DFT results

With r²SCAN + Landauer transport, we obtain for Mn-decorated Σ5 (210)[001] symmetric tilt GB in face-centred cubic Cu (on Cu sites, solute coverage 7.0 atoms/nm²) (remark: this method missed its lab check on pure metals' clean boundaries; what a magnetic solute adds depends strongly on the functional; may not be converged) a specific resistance of the spin-up channel of 0.369 fΩ m² and a specific resistance for spin-down electrons of 0.885 fΩ m².

With LDA + Landauer transport, we obtain for Co_Al substitution at the Σ3 (112)[1-10] STGB in CsCl-type RuAl (2.29 solutes per nm² of boundary) (remark: the same calculation in r2SCAN missed its lab check on pure metals' clean boundaries; what a magnetic solute adds depends strongly on the functional; the functionals differ on the solute's moment; may not be converged; its magnetic state is unsure) a specific resistance of the spin-up channel of 2.09 fΩ m² and a specific resistance for spin-down electrons of 2.29 fΩ m².